Simulation summary

the (010) orthorhombic P4N6O surface (Pnnm) (film thickness 3.4 Å) was studied in HISS, where its ionization energy equals 7.14 eV.
Within DFT-PBEsol, the point defect P_S (site 1 of 3) in orthorhombic Ag2CdGeS4 (Pmn21) (1 in every 16 substituted) (remark: doubtful: the moment doesn't fit the electron count, so bands are partly filled on this k-mesh) is found to have a cell spin magnetic moment of 0.852 μ_B and a max. atomic spin moment m_s of 0.204 μ_B.
Within DFT-r2SCAN, Au substituting for Cu (next to 6 Pd and 2 Pt) in PtPd5Cu6 (C2/m) (1 in 18) is found to have a density of states N(E) averaged over approximately E_F ± 0.4 eV of 1.075 states/eV per atom.
Within optB88-vdW, Br substituting for O (next to 2 Sc and 1 Ta) in wolframite-type ScTaO4 (P2/c) (1 in 16) (remark: doubtful: differences from other cells or methods may come from unequal k-meshes, smearings or other settings) is found to have a max. atomic spin moment m_s of 0.457 μ_B.